When rutile TiO2 ((101) film at -0.5% biaxial strain, space group P21/c) is calculated with PBEsol (remark: not checked against measurements; its symmetry isn't settled), the lowest zone-center optical phonon frequency of the 24-atom cell without LO-TO splitting is 13 cm⁻¹ and the highest optic-mode wavenumber at the Brillouin-zone centre (cell of 24 atoms, LO–TO splitting omitted) is 802 cm⁻¹.
We ran PBEsol on Ca-doped SrZrO3 perovskite (2 Ca replacing Sr per 8 f.u.) (stress-free P21/m structure, one SQS configuration) (remark: not checked against measurements) and found that its lowest zone-center optical phonon frequency of the 40-atom cell without LO-TO splitting is 67 cm⁻¹ and its highest optic-mode wavenumber at the Brillouin-zone centre (cell of 40 atoms, LO–TO splitting omitted) is 771 cm⁻¹.
When perovskite SrTiO3 with 1 La for Sr and 1 Sc for Ti in 8 formula units (one quasi-random cell, stress-free, space group R3) is calculated with PBEsol (remark: not checked against measurements), the lowest zone-center optical phonon frequency of the 40-atom cell without LO-TO splitting is 35 cm⁻¹ and the highest optic-mode wavenumber at the Brillouin-zone centre (cell of 40 atoms, LO–TO splitting omitted) is 806 cm⁻¹.
When rutile TiO2 with 2 Sc for Ti and 1 O vacancy in 8 formula units (lowest arrangement found, (001) film at -2% biaxial strain, space group Imm2) is calculated with PBEsol (remark: not checked against measurements), the lowest zone-center optical phonon frequency of the 23-atom cell without LO-TO splitting is 87 cm⁻¹ and the highest optic-mode wavenumber at the Brillouin-zone centre (cell of 23 atoms, LO–TO splitting omitted) is 837 cm⁻¹.
When perovskite CaTiO3 with 1 Ca replaced by Y and 1 Ti by Al in a supercell of 8 formula units (single SQS, zero stress, space group P1) is calculated with PBEsol (remark: not checked against measurements), the lowest zone-center optical phonon frequency of the 40-atom cell without LO-TO splitting is 75 cm⁻¹ and the highest optic-mode wavenumber at the Brillouin-zone centre (cell of 40 atoms, LO–TO splitting omitted) is 794 cm⁻¹.
When an anatase TiO2 supercell of 8 formula units with 1 Lu and 1 Ta substituting for Ti (most stable configuration found, fully relaxed cell, P2 symmetry) is calculated with PBEsol (remark: not checked against measurements), the lowest zone-center optical phonon frequency of the 24-atom cell without LO-TO splitting is 39 cm⁻¹ and the highest optic-mode wavenumber at the Brillouin-zone centre (cell of 24 atoms, LO–TO splitting omitted) is 880 cm⁻¹.
When TiO2 with a rutile-type crystal structure ((111) film at 50% of the full misfit strain on WO2, space group C2/c) is calculated with PBEsol (remark: not checked against measurements), the lowest zone-center optical phonon frequency of the 24-atom cell without LO-TO splitting is 51 cm⁻¹ and the highest optic-mode wavenumber at the Brillouin-zone centre (cell of 24 atoms, LO–TO splitting omitted) is 781 cm⁻¹.
When Sr2ZrO4 in the Ruddlesden-Popper structure ((001)-oriented film, -2% in-plane biaxial strain, Pbca phase) is calculated with PBEsol (remark: not checked against measurements), the lowest zone-center optical phonon frequency of the 28-atom cell without LO-TO splitting is 65 cm⁻¹ and the highest optic-mode wavenumber at the Brillouin-zone centre (cell of 28 atoms, LO–TO splitting omitted) is 781 cm⁻¹.
When rs-MgO (16-f.u. supercell, 2 Mg replaced with Be) (single quasirandom cell, (001) film, biaxial strain ε∥ = +1%, SG P1) is calculated with PBEsol (remark: not checked against measurements), the lowest zone-center optical phonon frequency of the 32-atom cell without LO-TO splitting is 191 cm⁻¹ and the highest optic-mode wavenumber at the Brillouin-zone centre (cell of 32 atoms, LO–TO splitting omitted) is 852 cm⁻¹.
We ran PBEsol on anatase TiO2 ((001) film strained 50% of the way to the lattice of CaRuO3, space group I41/amd) (remark: not checked against measurements) and found that its lowest zone-center optical phonon frequency of the 24-atom cell without LO-TO splitting is 68 cm⁻¹ and its highest optic-mode wavenumber at the Brillouin-zone centre (cell of 24 atoms, LO–TO splitting omitted) is 798 cm⁻¹.
When Sr5Ti4O13 in the Ruddlesden-Popper structure ((001) film coherently strained to SrRuO3, space group Cc) is calculated with PBEsol (remark: not checked against measurements; its symmetry isn't settled), the lowest zone-center optical phonon frequency of the 44-atom cell without LO-TO splitting is 17 cm⁻¹ and the highest optic-mode wavenumber at the Brillouin-zone centre (cell of 44 atoms, LO–TO splitting omitted) is 814 cm⁻¹.
When KTaO3 in its perovskite form ((001) film at +1% biaxial strain, space group Amm2) is calculated with PBEsol (remark: not checked against measurements), the lowest zone-center optical phonon frequency of the 20-atom cell without LO-TO splitting is 71 cm⁻¹ and the highest optic-mode wavenumber at the Brillouin-zone centre (cell of 20 atoms, LO–TO splitting omitted) is 904 cm⁻¹.